First-principles data

When rhombohedral Al3CuLi4O8 (space group R-3m) is calculated with r2SCAN meta-GGA, the magnetic moment is 0.00 μB/atom.
When trigonal BiSnAuNi (space group P3m1) is calculated with r2SCAN meta-GGA, the bulk modulus is 95 GPa.